1. orthorhombic KGeH3 (space group Pnma): HSE06 hybrid DFT theoretical band gap Eg 3.36 eV
2. 1T-HfSe2: r2SCAN+rVV10 density 7.38 g/cm^3, decomposition energy ΔEd (compound minus competing phases) -212 meV atom⁻¹, atomization energy per atom 5.58 eV per atom; vs experiment: density = 7.46 g/cm³
3. orthorhombic ZnTeO3 (space group Pnma): HSE06, on the structure from r2SCAN, of the electrons alone, at long wavelengths birefringence at the HSE06 level 0.165, refractive index n (HSE06) 2.155
4. tetragonal Ta9B8 (space group I-4m2): r2SCAN meta-GGA volume 11.7 Å³/atom
5. AgIr3O8 (space group C2/m): r2SCAN meta-GGA ω_log (r2SCAN) 34.6 meV, twice the first moment of the Eliashberg function α²F(ω) in r2SCAN 580 meV²
6. La13Bi11O24Se12 (space group Amm2): HSE06 hybrid DFT theoretical Eg^SOC 2.38 eV, density 7.73 g/cm^3, decomposition energy ΔEd (compound minus competing phases) 4 meV atom⁻¹
7. tetragonal BaRu4O8 (space group I4/m), double counting: following, bands: r2scan, kelvin: 600: r2SCAN+DMFT at 600 K (remark: with mostly assumed scattering) paramagnetic PF (DMFT, 600 K) 0.0 μW/(cm K²), electronic thermal conductivity κe in the paramagnetic state at 600 K from DMFT 5.1 W m-1 K-1
8. hexagonal BaLa3LuSi3O13 (space group P63): r2SCAN meta-GGA bulk modulus K 123 GPa